Simulation summary

When sodium hydroxide (P2_1) is calculated with G₀W₀@r²SCAN, the least direct gap by G0W0 from r2SCAN is 7.46 eV and the excess of the least direct gap over the band gap by G0W0 from r2SCAN is 0.15 eV.
We ran G₀W₀@r²SCAN on MgNaSb (F-43m) and found that its least direct gap by G0W0 from r2SCAN is 2.19 eV and its excess of the least direct gap over the band gap by G0W0 from r2SCAN is 0.00 eV.
We ran G₀W₀@r²SCAN on KLaTe2 (R-3m) (start: r²SCAN) and found that its least direct gap by G0W0 from r2SCAN is 3.41 eV and its excess of the least direct gap over the band gap by G0W0 from r2SCAN is 0.66 eV.
We ran G₀W₀@r²SCAN on B2BeS4 (I-4) and found that its least direct gap by G0W0 from r2SCAN is 3.80 eV and its excess of the least direct gap over the band gap by G0W0 from r2SCAN is 0.00 eV.
When Al2As2Ca (P6_3/mmc) is calculated with G₀W₀@r²SCAN, the least direct gap by G0W0 from r2SCAN is 2.11 eV and the excess of the least direct gap over the band gap by G0W0 from r2SCAN is 0.94 eV.
When Ga4In2O9 (C2/m) (start: r²SCAN) is calculated with G₀W₀@r²SCAN, the least direct gap by G0W0 from r2SCAN is 4.24 eV and the excess of the least direct gap over the band gap by G0W0 from r2SCAN is 0.03 eV.
When Nowotny–Juza AsCdLi is calculated with G₀W₀@r²SCAN, the least direct gap by G0W0 from r2SCAN is 0.68 eV and the excess of the least direct gap over the band gap by G0W0 from r2SCAN is 0.00 eV.
We ran G₀W₀@r²SCAN on half-Heusler RhScTe (start: r²SCAN) and found that its least direct gap by G0W0 from r2SCAN is 0.73 eV and its excess of the least direct gap over the band gap by G0W0 from r2SCAN is 0.00 eV.
When AsIIn2Se (Pmn2_1) (start: r²SCAN) is calculated with G₀W₀@r²SCAN, the least direct gap by G0W0 from r2SCAN is 1.74 eV and the excess of the least direct gap over the band gap by G0W0 from r2SCAN is 0.00 eV.
We ran G₀W₀@r²SCAN on Au3K2RbSb2 (R-3m) (start: r²SCAN) and found that its least direct gap by G0W0 from r2SCAN is 1.58 eV and its excess of the least direct gap over the band gap by G0W0 from r2SCAN is 0.00 eV.
When Ge2N3Na (Cmc2_1) is calculated with G₀W₀@r²SCAN, the least direct gap by G0W0 from r2SCAN is 4.55 eV and the excess of the least direct gap over the band gap by G0W0 from r2SCAN is 0.16 eV.
When K2S2Te (Imm2) is calculated with G₀W₀@r²SCAN, the least direct gap by G0W0 from r2SCAN is 2.53 eV and the excess of the least direct gap over the band gap by G0W0 from r2SCAN is 0.08 eV.
We ran G₀W₀@r²SCAN on Al2Be7S10 (C2) and found that its least direct gap by G0W0 from r2SCAN is 4.03 eV and its excess of the least direct gap over the band gap by G0W0 from r2SCAN is 0.18 eV.
When Sc2Cr3O12 (Ia-3d) (start: r²SCAN) is calculated with G₀W₀@r²SCAN, the least direct gap by G0W0 from r2SCAN is 4.39 eV and the excess of the least direct gap over the band gap by G0W0 from r2SCAN is 0.07 eV.
Experiment gives Tl3PS4 (Pnma) a band gap of 2.0 eV (from S K emission and absorption edges, error 0.2 eV, X-ray emission and absorption). We ran G₀W₀@r²SCAN on thallium tetrathiophosphate (I-43m) (start: r²SCAN) and found that its least direct gap by G0W0 from r2SCAN is 2.93 eV and its excess of the least direct gap over the band gap by G0W0 from r2SCAN is 0.04 eV.
When Ge2P2S6 (P2_1/c) (start: r²SCAN) is calculated with G₀W₀@r²SCAN, the least direct gap by G0W0 from r2SCAN is 3.44 eV and the excess of the least direct gap over the band gap by G0W0 from r2SCAN is 0.21 eV.